When the decomposition of surface-bound MoOCl4 to surface-bound MoOCl3 and Cl on Mo(321) with 10.8 coadsorbed O atoms per nm² (supercell area of 1.11 nm²) is calculated with harmonic transition-state theory on optB88-vdW//rev-vdW-DF2 (remark: the same calculation in rev-vdW-DF2 missed its lab check on clean surfaces' barriers; the barrier may be too high, as the path starts above the reactants' lowest state; the layer rearranges into a higher form than its reference, and a lower one may exist; may be too fast, as any rise to the separated fragments isn't counted), the decadic logarithm of the reactive sticking coefficient at 300 °C in the absence of blocking by the layer is 0.0.
We ran harmonic transition-state theory on optB88-vdW//rev-vdW-DF2 on the reaction Ru(CH2CHCHCH2)(PhEt)* → Ru(CH2CHCHCH2)* + PhEt* on Ru(0001) precovered with 3.8 NH per nm² (1.59 nm² cell, PhEt: ethylbenzene) (remark: the same calculation in rev-vdW-DF2 missed its lab check on clean surfaces' barriers; may be too fast, as any rise to the separated fragments isn't counted) and found that its decadic logarithm of the reactive sticking coefficient at 300 °C in the absence of blocking by the layer is 0.0.